Calculated properties

vdW-DF predicts that tetragonal Cu3PSe4 (copper selenophosphate) [I-42m, no. 121] has an isotropic shear modulus μ (Hill approximation) of 18.55 GPa, a Young's modulus E in the Hill approximation of 49.59 GPa, a c11 of 67.15 GPa, a c12 of 43.29 GPa, a c13 of 43.26 GPa and a c33 of 62.86 GPa.